Calculated properties

According to DFT (PBEsol), CsNaCdS₂ (No. 119) has a hole mass (harmonic mean over directions) of 0.683 m_e, a shear modulus (Hill average) of 12.93 GPa, a Young's modulus (Hill average) of 32.92 GPa, an elastic constant C11 of 54.99 GPa and an elastic constant C12 of 13.45 GPa.

At the DFT (LDA) level, FeCo₄Mn (No. 191) (remark: doubtful) shows a net moment of 0.56 μB/atom.

At the optPBE-vdW level, ScZr₂Al (No. 123) shows a volume of 21.1 Å³/atom.

At the hybrid DFT (HSE06) level, Mo₄WRu (No. 123) (same cell size and shape as Ta₄WRu) shows a calculated band gap of 0.00 eV.